Computed values

With hybrid DFT (HSE06), we obtain for the (001) orthorhombic MgZrRh surface [No. 62] (12.2 Å thick film) a computed VBM–CBM gap of 0.00 eV.
Calculations on melilite-type Ba2MgGe2O7 with DFT (LDA) (remark: doubtful: it includes the strain energy of another functional's geometry) yield a formation enthalpy of -2.67 eV/atom.
With DFT (LDA), we obtain for the Bi(Te) defect (site 2 of 2) in rhombohedral TaTe2H [No. 160] (1 out of 32) (remark: doubtful) a total spin moment per cell of 0.200 μ_B and a max. atomic spin moment m_s of 0.040 μ_B.
Calculations on the Va(O) (q = 0) defect (next to 2 Mo) in tetragonal Ba2MoO4 [No. 139] (35-atom cell, μ_i = μ_i(pure element)) with DFT (r2SCAN) yield a defect formation enthalpy ΔH_f of 6.16 eV.
With DFT (r2SCAN), we obtain for monoclinic InGa3Al2N4P2 [No. 5] an atomic volume of 14.5 Å^3/atom.
With r2SCAN+rVV10, we obtain for a neutral Cd-on-Pb antisite in PbCd3S4 [Pm] (32-atom cell) a computed largest eigenvalue gap in the neighborhood of the Fermi level of 1.592 eV and a computed energy of the lowest unoccupied state relative to the highest occupied state of 1.592 eV.
Calculations on the Cs(Ra) defect in tetragonal RaAl2Te4 [No. 97] (1 out of 4) with hybrid DFT (HSE06) yield a computed largest eigenvalue gap in the neighborhood of the Fermi level of 2.439 eV and a computed energy of the lowest unoccupied state relative to the highest occupied state of 0.000 eV.
With DFT-PBEsol, we obtain for the Al(Y) (q = 0) defect in orthorhombic ordered YGa1.5Al1.5 [No. 47] (32-atom cell, μ_i = μ_i(pure element)) a defect formation enthalpy ΔH_f of 2.85 eV.
With optB88-vdW, we obtain for monoclinic Zn2VO4 [No. 12] a magnetic moment of 0.14 μ_B/atom.
Calculations on the Sr(Ba) defect in tetragonal BaH5O3Cl [No. 129] (1 out of 4) with vdW-DF2 yield a computed largest eigenvalue gap in the neighborhood of the Fermi level of 5.074 eV and a computed energy of the lowest unoccupied state relative to the highest occupied state of 5.074 eV.
Calculations on Li2Mg2BiAs [P-4m2] with hybrid DFT (HSE06) yield a formation enthalpy of -0.67 eV/atom.
Calculations on the Nb(Hf) defect in tetragonal HfTiNiSi2 [No. 119] (1 out of 5) with DFT (r2SCAN) yield a lattice parameter along the a axis of 3.712 Å, a lattice parameter c of 10.98 Å, a mean dopant–neighbour distance over the 16 closest atoms of 3.128 Å and a relative change in volume per atom of -0.605 %.
Calculations on the Pd(Co) defect in cubic ScZrRuCo [No. 216] (1 out of 8) with DFT (r2SCAN) yield a lattice parameter along the a axis of 6.425 Å, a mean dopant–neighbour distance over the 8 closest atoms of 2.826 Å and a relative change in volume per atom of 2.532 %.
Calculations on monoclinic Pd8Al2Sb [No. 12] with DFT (r2SCAN) yield an electronic DOS in a window of about ±0.4 eV centered on the Fermi energy of 0.382 states/eV per atom.
With hybrid DFT (HSE06), we obtain for the Ir(Co) defect in rhombohedral CoPdGe4 [No. 166] (1 out of 4) an electronic DOS in a window of about ±0.4 eV centered on the Fermi energy of 0.254 states/eV per atom.
With hybrid DFT (HSE06), we obtain for the (100) tetragonal Mg2Ru2Sn surface [No. 127] (6.6 Å thick film) (remark: doubtful: it includes the strain energy of another functional's geometry) a γ_surf of 1.50 J/m².
Calculations on the (100) surface of LaPd6Te2 [I4mm] (6.2 Å film) with DFT-PBEsol yield a work function φ of 4.24 eV.
With HSE12s, we obtain for monoclinic RuNi4Al5 [No. 12] a computed VBM–CBM gap of 0.00 eV.
With hybrid DFT (HSE06), we obtain for the (010) monoclinic ordered Cs0.4Li0.6Br surface [No. 12] (6.5 Å thick film) a computed minimum vertical band gap of 4.976 eV.
With mBEEF, we obtain for Co substituting for Zn in ZnTe [P6422] (1 in 12) (remark: doubtful: it includes the strain energy of another functional's geometry) a substitution energy of 0.87 eV.
Calculations on a 2D sheet of monoclinic Nb2Sn3S10 [No. 12] (2 ML) with TASK yield an E_vac − E_CBM of 5.54 eV.
With DFT (r2SCAN), we obtain for the (100) surface of Li2BaSiTe4 [I-42m] (11.2 Å film) an IP of 5.69 eV.
With DFT (r2SCAN), we obtain for Mg substituting for Ag in AgGa6Sn [P4/mmm] (1 in 4) a substitution energy of -0.56 eV.
With hybrid DFT (HSE06), we obtain for the Gd(La) defect in delafossite LaCuO2 (1 out of 13) (remark: doubtful: the step to a band edge, which was taken from another method's bands, may not hold here) a computed largest eigenvalue gap in the neighborhood of the Fermi level of 4.182 eV and a computed energy of the lowest unoccupied state relative to the highest occupied state of 4.182 eV.
With MS1, we obtain for monoclinic Sn4Ge4Se5Te3 [No. 6] a hole effective mass (harmonic mean over directions) of 0.351 m_e.
With hybrid DFT (HSE06), we obtain for orthorhombic CaAgBi [No. 36] a computed VBM–CBM gap of 0.18 eV.
With DFT-PBEsol, we obtain for tetragonal W2B (ditungsten boride) [No. 140] an electronic DOS in a window of about ±0.2 eV centered on the Fermi energy of 0.578 states/eV per atom.
With DFT (LDA), we obtain for the Zr(Pd) defect in FeSi-type PdAl (1 out of 16) (remark: doubtful: it includes the strain energy of another functional's geometry) a substitution energy of 2.43 eV.
With DFT (r2SCAN), we obtain for monoclinic Pd2InO4 [No. 15] an electronic DOS in a window of about ±0.4 eV centered on the Fermi energy of 0.305 states/eV per atom.
Calculations on the Pd(Ni) defect (site 1 of 5) in tetragonal CrFeNi14 [No. 123] (1 out of 28) with DFT-PBEsol yield an electronic DOS in a window of about ±0.4 eV centered on the Fermi energy of 1.448 states/eV per atom, a spin polarisation near the Fermi level of -24.45 %, a total spin moment per cell of 19.96 μ_B and a max. atomic spin moment m_s of 2.823 μ_B.
With DFT-PBEsol, we obtain for the B(Rh) (q = 0) defect (site 3 of 4) in orthorhombic Rh4Cu2B3 [No. 38] (36-atom cell, μ_i = μ_i(pure element)) a defect formation enthalpy ΔH_f of 3.68 eV.
With r2SCAN+D3(BJ), we obtain for a 2D sheet of rhombohedral BiScTe3 [No. 160] (1-layer) (remark: doubtful) an IP of 5.43 eV.